Computed values

According to r2SCAN+rVV10, amorphous Bi46Al40Te14 oxide (remark: a learned potential made the glass) has an electronic dielectric constant of 4.27 and a static dielectric constant of 19.8.